According to PBEsol, NiHfSi$_{2}$ (#31) (biaxially strained by +1.5% in the (001) plane) has a density of states within about 0.2 eV of the Fermi level of 0.295 states/eV per atom, an energy relative to the unstrained cell of 5.968 meV/atom and a mean in-plane stress, positive in tension of 4.472 GPa.